[HSE06] La₄Ag₃Sn(100) slab (space group I4/mmm, #139), 13.5 Å thin film: theoretical bandgap energy = 0.0 eV
[r²SCAN] Ca5Au4Ge (space group P4/mmm), (110) surface, 10.0 Å film: theoretical bandgap energy = 0.0 eV
[LDA] Pb₂SnSSe₂ (space group I4/mmm, #139) (remark: doubtful: the cells may differ in a second way, such as a distortion that only some of them made, so their differences needn't come from the stated change): theoretical bandgap energy = 0.0 eV
[HSE06] CaLa₄Y(101) slab (space group P4/mmm, #123), 10.7 Å thin film: theoretical bandgap energy = 0.0 eV
[r²SCAN] Au₂AgIn(100) slab (space group I-4m2, #119), 4.1 Å thin film: theoretical bandgap energy = 0.0 eV
[PBEsol+D3(BJ)] Mg₂Ge₂PAs₃ (space group P1, #1): theoretical bandgap energy = 1.0 eV
[r²SCAN] BeZn₃S₂Se₂ (space group R3m, #160): theoretical bandgap energy = 2.4 eV
[r2SCAN+D4] Au₃Al₂(100) slab (space group Pnma, #62), 17.9 Å thin film: theoretical bandgap energy = 0.0 eV
[HSE06] NbNiAs(001) slab (space group Pnma, #62), 10.8 Å thin film: theoretical bandgap energy = 0.0 eV
[r²SCAN] Sr₂CaAl₇ (space group P-4m2, #115): theoretical bandgap energy = 0.0 eV
[HSEsol] Mg₂Ni₃As(10-10) slab (space group P6₃/mmc, #194), 12.9 Å thin film: theoretical bandgap energy = 0.0 eV
[LDA] SnNi2Se3 (space group P-3m1): theoretical bandgap energy = 0.0 eV
[N12-SX] CsSnSbBr₆ (space group P312, #149): theoretical bandgap energy = 3.3 eV
[HSE06] Rh₃Pt (space group I4/mmm, #139): theoretical bandgap energy = 0.0 eV
[PBEsol+DMFT] IrCo(10-10) slab (space group P-3m1, #164), 6.9 Å thin film: theoretical bandgap energy = 0.0 eV
[BEEF-vdW] Hf₆Nb₆SnSi₃ (space group R-3, #148): theoretical bandgap energy = 0.0 eV
[GGA-PBEsol] CdHg₂Zn₂Se₅(100) slab (space group Imm2, #44), 6.2 Å thin film: theoretical bandgap energy = 0.9 eV
[HISS] CeIr₂Sn₂(100) slab (space group P4/nmm, #129), 4.4 Å thin film: theoretical bandgap energy = 0.0 eV
[PBEsol+DMFT] NiAgAl2 (space group Fm-3m): theoretical bandgap energy = 0.0 eV
[GGA-PBEsol] NdRu₂Ge₂(100) slab (space group I4/mmm, #139), 6.3 Å thin film (remark: 4f levels left out): theoretical bandgap energy = 0.0 eV
[AM05] BaLaAu4, (11-20) film, about 7 Å thick (on the ordered crystal's own axes): theoretical bandgap energy = 0.0 eV
[HSE06] MnIr₃(111) slab (space group Pm-3m, #221), 4.4 Å thin film: theoretical bandgap energy = 0.0 eV
[v2-sregTM] Mo₃IrPt₂(100) slab (space group P2/m, #10), 14.6 Å thin film: theoretical bandgap energy = 0.0 eV
[HISS] WMoGeSi₃ (space group Cmcm, #63): theoretical bandgap energy = 0.0 eV